Simulation summary

Cr$_3$PtAu$_4$ (space group P2/m, no. 10) by PET-OMat-S (machine-learned potential) -> shear modulus (Hill average) 44.00 GPa, Young's modulus (Hill average) 119.1 GPa, Poisson's ratio (Hill average) 0.353, longitudinal speed of sound in a polycrystal 3.701 km/s, transverse speed of sound in a polycrystal 1.764 km/s, elastic Debye temperature 231.0 K
SbInO$_3$ (space group Cm, no. 8) by MACE-MPA-0 (machine-learned potential) -> shear modulus (Hill average) 15.23 GPa, Young's modulus (Hill average) 42.30 GPa, Poisson's ratio (Hill average) 0.389, longitudinal speed of sound in a polycrystal 3.831 km/s, transverse speed of sound in a polycrystal 1.634 km/s, elastic Debye temperature 215.7 K
GaAl$_2$P$_3$ (space group P3m1, no. 156) by PET-OMat-S (machine-learned potential) -> shear modulus (Hill average) 48.22 GPa, Young's modulus (Hill average) 120.4 GPa, elastic constant C11 152.4 GPa, elastic constant C12 47.83 GPa, elastic constant C13 38.59 GPa, elastic constant C33 161.6 GPa
ZnSnSeTe (space group P3m1, no. 156) by rVV10 -> shear modulus (Hill average) 11.62 GPa, Young's modulus (Hill average) 30.76 GPa, elastic constant C11 58.37 GPa, elastic constant C12 27.00 GPa, elastic constant C13 14.58 GPa, elastic constant C33 41.17 GPa
Sc$_4$S$_2$TeSeCl$_4$ (space group Cm, no. 8) by PET-OMat-S+D3(BJ) (machine-learned potential) -> shear modulus (Hill average) 15.36 GPa, Young's modulus (Hill average) 38.54 GPa, Poisson's ratio (Hill average) 0.254
BaHSI (space group P6$_3$mc, no. 186) by DFT (LDA) -> shear modulus (Hill average) 4.29 GPa, Young's modulus (Hill average) 12.12 GPa, elastic constant C11 29.43 GPa, elastic constant C12 26.99 GPa, elastic constant C13 15.63 GPa
Fe$_4$Ni$_2$GaPb (space group P$\bar{4}$m2, no. 115) by SevenNet-l3i5 (machine-learned potential) -> shear modulus (Hill average) 31.84 GPa, Young's modulus (Hill average) 88.12 GPa, elastic constant C11 187.5 GPa, elastic constant C12 62.46 GPa, elastic constant C13 127.0 GPa, elastic constant C33 148.0 GPa
VTa$_8$ (space group I4/mmm, no. 139) by PET-OMat-S (machine-learned potential) -> shear modulus (Hill average) 35.67 GPa, Young's modulus (Hill average) 100.6 GPa, elastic constant C11 233.5 GPa, elastic constant C12 162.7 GPa, elastic constant C13 162.1 GPa, elastic constant C33 234.8 GPa
Hf$_4$Ga$_2$S (space group C2/m, no. 12) by PET-OMat-S (machine-learned potential) -> shear modulus (Hill average) 68.13 GPa, Young's modulus (Hill average) 173.3 GPa, Poisson's ratio (Hill average) 0.272, longitudinal speed of sound in a polycrystal 4.420 km/s, transverse speed of sound in a polycrystal 2.474 km/s, elastic Debye temperature 308.0 K
Li$_2$Sc$_2$SiS$_6$ (space group Cc, no. 9) by MACE-MPA-0+D3(BJ) (machine-learned potential) (remark: doubtful: it relaxed to a cell whose proportions differ from the given one's by over 8%) -> shear modulus (Hill average) 15.81 GPa, Young's modulus (Hill average) 41.56 GPa, Poisson's ratio (Hill average) 0.314, longitudinal speed of sound in a polycrystal 4.899 km/s, transverse speed of sound in a polycrystal 2.549 km/s, elastic Debye temperature 312.3 K
Ti$_5$Mo$_4$Cu (space group P4/mmm, no. 123) by EAM (force field) -> shear modulus (Hill average) 74.05 GPa, Young's modulus (Hill average) 192.0 GPa, elastic constant C11 236.7 GPa, elastic constant C12 122.5 GPa, elastic constant C13 121.6 GPa, elastic constant C33 212.0 GPa
Ag$_2$AuCu$_5$ (space group Amm2, no. 38) by PET-OMat-S (machine-learned potential) -> shear modulus (Hill average) 32.83 GPa, Young's modulus (Hill average) 90.52 GPa, Poisson's ratio (Hill average) 0.378, longitudinal speed of sound in a polycrystal 3.953 km/s, transverse speed of sound in a polycrystal 1.748 km/s, elastic Debye temperature 243.1 K